{"formula": "clean Ru(0001)", "case": "reaction C6H13S* + H2O → HexSH + OH* at a full inhibitor layer of hexanethiol (bound by HexSH → C6H13S* + ½ H2; 5.7 per nm²), in-plane cell area 1.57 nm²", "xc": "r2SCAN+rVV10", "remark": "this method missed its lab check on layers' densities and losses", "reaction energy to the adsorbed products, relative to the separated reactants [eV]": 0.82, "reaction energy to the fully separated products, referenced to the separated reactants [eV]": 2.58, "reaction energy from the separated reactants to the separated products, with the surface annealed [eV]": 2.25, "desorption energy E_des of the gas-phase product [eV]": 1.76}
{"formula": "CH₃OH(ads) → CH₃(ads) + OH(ads) on Mo(111)", "xc": "RPBE//rev-vdW-DF2", "remark": "not checked against measurements", "energy change of the surface reaction, each species adsorbed on its own [eV]": -1.29}
{"formula": "surface reaction SiCl₂I_ads → SiCl₂_ads + I_ads on NiSi(111), Ni/Si termination", "xc": "optB88-vdW//rev-vdW-DF2", "remark": "not checked against measurements", "energy change of the surface reaction, each species adsorbed on its own [eV]": -0.64}
{"formula": "bare W(110)", "case": "reaction HfCl4 → HfCl3* + Cl* at a full inhibitor layer of diethyl disulfide (bound by Et2S2 → 2 C2H5S*; 2.7 per nm²), less one molecule per cell,, 1.48 nm² cell", "xc": "optB88-vdW//r2SCAN+rVV10", "remark": "not checked against measurements; the inhibitors move aside, over an unknown barrier", "reaction energy to the adsorbed products, relative to the separated reactants [eV]": -2.24}